clean (010)-oriented α-MoO₃ slab, ligand transfer O* + Htfac → O-H* + tfac* (tfac = trifluoroacetylacetonate), which hands tfac to a top Mo atom (originally bonded to 6 O), lateral cell area of 1.29 nm² by r²SCAN+rVV10 (remark: the slab may be too thin) -> r(O-Mo) at the TS, bond formed 2.09 Å, r(H-O) at the TS, bond formed 1.01 Å, H-O separation at the saddle point (bond broken in the reaction) 1.52 Å, lower bound on the imaginary frequency of the first-order saddle point 118 cm-1